DFT results

| Formula | Symmetry | Case | Method | Remark | Work function [eV] |
|---|---|---|---|---|---|
| intermetallic Zr2Zn2GaAl | - | (11-20)-oriented slab, ~8 Å thick, outermost Al replaced by Mg | r2SCAN | - | 4.31 |
| ytterbium gold silicide YbAu2Si2 | I4/mmm | (100) surface plane, d_slab = 8.5 Å | HSE06 | - | 4.37 |
| MgSc2Au2 | P4/mbm | (100) surface, 7.6 Å film | MS-B86bl | - | 3.58 |
| Mg2Sc2Ag3 | R-3m | (0001) surface, 14.2 Å film | r2SCAN | - | 3.71 |
| lanthanum copper gallium germanide LaCu2GaGe | P4/nmm | (100) surface plane, d_slab = 4.2 Å | LDA | - | 4.08 |
| intermetallic PdAu2Zn6(001) slab | C2/m | d_slab = 7.8 Å | LDA | - | 4.91 |
| lanthanum palladium nickel germanide LaPdNiGe2 | P4/nmm | (100) surface plane, d_slab = 6.3 Å | r2SCAN | - | 3.80 |
| lithium gold phosphide LiAuP2 | C2/m | (010) surface plane, d_slab = 14.5 Å | HSE06 | - | 5.13 |
| intermetallic CoCu3Al6(11-20) slab | P3m1 | d_slab = 4.1 Å | r2SCAN | - | 4.63 |
| Ta2AgF12 | P-1 | sheet, 1 layer | HSE12s | - | 9.59 |
| gold mercury sulfide AuHgS | C2/m | (001) surface plane, d_slab = 19.4 Å | HSE06 | - | 4.83 |
| cobalt germanide CoGe2 | - | (100)-oriented slab, ~7 Å thick, outermost Co replaced by Ni | HSE06 | - | 4.82 |
| Ti4CuGa5 | P4/m | (110) surface, 17.5 Å film | HSE06 | - | 3.54 |
| intermetallic MgNi2Ga(110) slab | P4/mmm | d_slab = 6.2 Å | PBEsol | - | 4.47 |
| intermetallic Ag5Al2(10-11) slab | R-3m | d_slab = 7.5 Å | vdW-DF-C09 | doubtful: the cells may differ in a second way, such as a distortion that only some of them made, so their differences needn't come from the stated change | 4.31 |
| intermetallic Sr3CaZn2(110) slab | P4/mmm | d_slab = 10.9 Å | HSE12s | - | 2.73 |
| calcium manganese iridium germanide CaMnIrGe2 | I-4m2 | (100) surface plane, d_slab = 6.0 Å | v2-sregTM | - | 3.89 |
| D022 NbAl3(100) slab | - | d_slab = 3.8 Å | PBEsol | - | 4.18 |
| intermetallic TiNb4(110) slab | C2/m | d_slab = 13.0 Å | N12 | - | 3.74 |
| Mg5In | Amm2 | (100) surface, 6.5 Å film | r²SCAN+SOC | - | 3.36 |
| SrFe2NAs(100) slab | Cmcm | d_slab = 7.7 Å | PBEsol | - | 3.65 |
| intermetallic RuCo2PtAl4(11-20) slab | R-3m | d_slab = 10.3 Å | HSE06 | - | 4.84 |
| V2CoPd | P4/mmm | (110) surface, 7.4 Å film | MS-PBEl | - | 4.20 |
| Ta2Au | Fmmm | (100) surface, 9.1 Å film | HSE06 | - | 3.89 |
| intermetallic Ta3W2Mo2(010) slab | P-1 | d_slab = 11.9 Å | HSE06 | - | 4.14 |
| intermetallic TaCu2Al(110) slab | P4/mmm | d_slab = 4.0 Å | TM | - | 4.29 |
| rubidium palladium fluoride RbPdF6 | R-3m | (11-20) surface plane, d_slab = 3.9 Å | r²SCAN+rVV10 | - | 9.01 |
| CaPdCd | Pnma | (001) surface, 8.4 Å film | r2SCAN | - | 2.91 |
| intermetallic Au2Zn2In(100) slab | I4/mmm | d_slab = 9.2 Å | r²SCAN+D3(BJ)+SOC | - | 4.30 |
| intermetallic Mg6Y2Zr(10-10) slab | P6/mmm | d_slab = 7.7 Å | v2-sregTM | - | 3.82 |
| TaCoTe5 | Cmcm | sheet, 1 layer | PBEsol | - | 4.96 |
| intermetallic Ba2Rh(10-10) slab | P-3m1 | d_slab = 15.4 Å | mBEEF | - | 1.91 |